Calculated properties

formula	space group	case	method	remark	result
hydroxylated wurtzite ZnO(10-10), with 3.0 terminal OH, 3.0 bridging OH and 3.0 H2O per nm²	-	F atom (in F5W; bonded to W) of the adsorbed product of the step O-H* + WF6 → O-WF5* + HF, coverage 0.75 per nm²	r2SCAN on r2SCAN+rVV10 geometries	the product may have lower forms	Bader effective charge of fluorine in the ground state -0.63 e
pristine (0001) facet of β-phase Si<sub>3</sub>N<sub>4</sub>	-	F atom (bonded to C; one of 2 alike) of intact adsorbed CHF3, at a coverage of 0.67/nm²	r2SCAN on r2SCAN+rVV10 geometries	the surface is metastable, as it has a lower form; at best metastable, as a reacted form is lower; less sure, as electrons probably drifted into a level that the hole pulls down	Bader charge on core-ionised F, counting the hole's positive charge 0.07 e; number of electrons gained by the adsorbate on core-hole formation from Bader analysis, which overestimates the charge transfer 0.21
NiSi<sub>2</sub>	Fm-3m	F in an interstitial position, most stable position, F coordination: 8 Si + 6 Ni	r²SCAN	-	partial charge on fluorine from Bader analysis -0.91 e; F Bader volume 8.2 Å3
uncovered (111) face of copper	-	F atom (bonded to 3 Cu of the surface) of the adsorbed product of the step MoF6 → MoF5* + F*, at a coverage of 1.14/nm²	r2SCAN on r2SCAN+rVV10 geometries	may be in another magnetic state; the product may have lower forms	Bader effective charge of fluorine in the ground state -0.70 e; Bader charge on core-ionised F, counting the hole's positive charge -0.06 e; number of electrons gained by the adsorbate on core-hole formation from Bader analysis, which overestimates the charge transfer 0.55